Task: estimate the r2SCAN result for an Al2InSb3(010) slab [Imm2, #44] (13.3 Å slab).
Answer: ionization energy 4.94 eV

Q: What does HSE06+D3 give for a free-standing 2D crystal of PtOF2 [Pca2_1, #29] (2 layers thick)?
A: The ionization energy is 10.50 eV.

Q: What does HSE06 give for an Ag2MgGeO4(100) slab [I-4, #82] (12.5 Å slab)?
A: The ionization energy is 6.94 eV.

Q: What does r2SCAN give for a BiTlRbCs(010) slab [Imm2, #44] (12.5 Å slab)?
A: The ionization energy is 1.93 eV.

Task: estimate the r2SCAN+rVV10 result for a free-standing 2D crystal of molybdenum nitride trichloride [P-1, #2] (2 layers thick).
Answer: ionization energy 8.00 eV

Q: What does HSE06 give for a (100) film of RbCaSb (about 11 Å thick, with Mg for the outermost Ca)?
A: The ionization energy is 4.06 eV.

Task: estimate the vdW-DF2 result for a TiTl2Cl2Br4(110) slab [C2/m, #12] (11.5 Å slab).
Answer: ionization energy 6.97 eV

Task: estimate the HISS+SOC result for a SrKBr3(100) slab [Cmcm, #63] (8.8 Å slab).
Answer: ionization energy 7.34 eV

Task: estimate the HSE12 result for an AlIn2As3(100) slab [C2, #5] (12.6 Å slab).
Answer: ionization energy 5.60 eV

Q: What does TASK give for a HfSr2Te4(010) slab [Pbam, #55] (19.7 Å slab)?
A: The ionization energy is 4.45 eV.

Task: estimate the HSE06 result for a silver antimony sulfide(100) slab [Pnma, #62] (12.3 Å slab).
Answer: ionization energy 6.09 eV

Q: What does HSE06+D3 give for a sheet of La2GeI2 [R-3m] (3 layers)?
A: The ionization energy is 5.17 eV.